Within rev-vdW-DF2, an ordered monolayer of the amine C4H11N (R-NH2 → RNH2*, R = butyl) on adsorbate-free Ir(111) surface (4.49 molecules per nm², 2 per cell) is found to have a number of gauche bonds in the tails of 0 per cell, a mean number of bonds to the surface of 1 per molecule and a mean bond length from the molecule's N to the surface's Ir of 2.19 Å.

Within rev-vdW-DF2, an ordered monolayer of the amine C18H39N (R-NH2 → RNH2*, R = octadecyl) on bare rutile GeO2(110) (2.8 molecules per nm², 1 per cell) (remark: sensitive to the slab's thickness) is found to have a number of gauche bonds in the tails of 0 per cell, a mean number of bonds to the surface of 1 per molecule and a bond length from the molecule's N to the surface's Ge of 2.10 Å.

An ordered monolayer of the alkyne C14H26 (R-C≡CH → RCC* + ½ H2, R = dodecyl) on bare Rh(111) (5.36 molecules per nm², 1 per cell) was studied in rev-vdW-DF2, where its number of gauche bonds in the tails equals 0 per cell, its mean number of bonds to the surface equals 5 per molecule and its mean bond length from the molecule's C to the surface's Rh equals 2.07 Å.

An ordered monolayer of the silanetriol C18H40O3Si (O-H* + R-Si(OH)3 → O-Si(OH)2R* + H2O, R = octadecyl) on hydroxyl-covered m-ZrO2(-111) bearing 4.5 bridging OH/nm² (4.51 molecules per nm², 2 per cell) was studied in rev-vdW-DF2 (remark: the silanes aren't cross-linked; includes a rearrangement of the surface), where its number of gauche bonds in the tails equals 0 per cell, its mean number of bonds to the surface equals 2.5 per molecule, its mean bond length from the molecule's Si to the surface's O equals 1.76 Å and its mean bond length from the molecule's O to the surface's Zr equals 2.27 Å.

An ordered monolayer of the phosphonic acid C18H39O3P (R-PO(OH)2 → RPO3H* + ½ H2, R = octadecyl) on bare Co(0001) (3.81 molecules per nm², 1 per cell) was studied in rev-vdW-DF2, where its number of gauche bonds in the tails equals 0 per cell, its mean number of bonds to the surface equals 3 per molecule and its mean bond length from the molecule's O to the surface's Co equals 2.12 Å.

Within rev-vdW-DF2, an ordered monolayer of the amine C10H6F17N (R-NH2 → RNH2*, R = 1H,1H,2H,2H-perfluorodecyl) on adsorbate-free Au(111) surface (2.29 molecules per nm², 1 per cell) (remark: without the herringbone reconstruction) is found to have a number of gauche bonds in the tails of 0 per cell, a mean number of bonds to the surface of 1 per molecule and a bond length from the molecule's N to the surface's Au of 2.41 Å.

An ordered monolayer of the sulfonic acid C10H5F17O3S (R-SO3H → RSO3* + H*, R = 1H,1H,2H,2H-perfluorodecyl, H* on a surface anion) on bare MgO(100) (3.79 molecules per nm², 2 per cell) was studied in rev-vdW-DF2, where its number of gauche bonds in the tails equals 0 per cell, its mean number of bonds to the surface equals 2.5 per molecule and its mean bond length from the molecule's O to the surface's Mg equals 2.16 Å.

Within rev-vdW-DF2, an ordered monolayer of the thiol C8H18S (R-SH → RS* + ½ H2, R = octyl) on adsorbate-free Pd(111) surface (5.09 molecules per nm², 1 per cell) (remark: r2SCAN+rVV10's magnetism here may be an artefact) is found to have a number of gauche bonds in the tails of 0 per cell, a mean number of bonds to the surface of 3 per molecule and a mean bond length from the molecule's S to the surface's Pd of 2.40 Å.

An ordered monolayer of the phosphonic acid C10H6F17O3P (R-PO(OH)2 → RPO3H* + H*, R = 1H,1H,2H,2H-perfluorodecyl, H* on a surface anion) on bare rutile TiO2(110) (2.09 molecules per nm², 2 per cell) was studied in rev-vdW-DF2 (remark: sensitive to the slab's thickness), where its number of gauche bonds in the tails equals 0 per cell, its mean number of bonds to the surface equals 2 per molecule and its mean bond length from the molecule's O to the surface's Ti equals 2.02 Å.

An ordered monolayer of the carboxylic acid C5H10O2 (R-COOH → RCOO* + H*, R = butyl, H* on a surface anion) on clean AlN(10-10) (3.24 molecules per nm², 1 per cell) was studied in rev-vdW-DF2, where its number of gauche bonds in the tails equals 0 per cell, its mean number of bonds to the surface equals 2 per molecule and its mean bond length from the molecule's O to the surface's Al equals 1.89 Å.

Within rev-vdW-DF2, an ordered monolayer of the amine C10H6F17N (R-NH2 → RNH2*, R = 1H,1H,2H,2H-perfluorodecyl) on adsorbate-free Cu(100) surface (3.16 molecules per nm², 1 per cell) is found to have a number of gauche bonds in the tails of 0 per cell, a mean number of bonds to the surface of 1 per molecule and a bond length from the molecule's N to the surface's Cu of 2.13 Å.

Within rev-vdW-DF2, an ordered monolayer of the phosphonic acid C4H11O3P (R-PO(OH)2 → RPO3H* + ½ H2, R = butyl) on clean Ta-terminated θ-TaN(0001) (4.48 molecules per nm², 1 per cell) is found to have a number of gauche bonds in the tails of 0 per cell, a mean number of bonds to the surface of 3 per molecule and a mean bond length from the molecule's O to the surface's Ta of 2.24 Å.

Within rev-vdW-DF2, an ordered monolayer of the phosphonic acid C4H11O3P (R-PO(OH)2 → RPO3H* + ½ H2, R = butyl) on adsorbate-free Ru(10-10) surface (4.36 molecules per nm², 1 per cell) is found to have a number of gauche bonds in the tails of 0 per cell, a mean number of bonds to the surface of 2 per molecule and a mean bond length from the molecule's O to the surface's Ru of 2.08 Å.

An ordered monolayer of the thiol C11H25NS (R-SH → RS* + ½ H2, R = 11-aminoundecyl) on bare TiN(100) (3.74 molecules per nm², 1 per cell) was studied in rev-vdW-DF2, where its number of gauche bonds in the tails equals 0 per cell, its mean number of bonds to the surface equals 2 per molecule and its mean bond length from the molecule's S to the surface's Ti equals 2.64 Å.

An ordered monolayer of the phosphonic acid C8H19O3P (R-PO(OH)2 → RPO3H* + H*, R = octyl, H* on a surface anion) on bare rutile SnO2(110) (2.33 molecules per nm², 1 per cell) was studied in rev-vdW-DF2 (remark: sensitive to the slab's thickness; protons moved, so the layer isn't quite the equation's product), where its number of gauche bonds in the tails equals 0 per cell, its mean number of bonds to the surface equals 2 per molecule and its mean bond length from the molecule's O to the surface's Sn equals 2.06 Å.

Within rev-vdW-DF2, an ordered monolayer of the carboxylic acid C12H24O2 (R-COOH → RCOO* + ½ H2, R = undecyl) on bare Al(111) (4.15 molecules per nm², 2 per cell) is found to have a number of gauche bonds in the tails of 0 per cell, a mean number of bonds to the surface of 2 per molecule and a mean bond length from the molecule's O to the surface's Al of 1.93 Å.